Within r²SCAN with HSE06's shift, non-crystalline Sb₅₇Te₁₈Se₁₄In₁₁ (remark: a learned potential made the glass) is found to have a refractive index at 1550 nm of 5.689.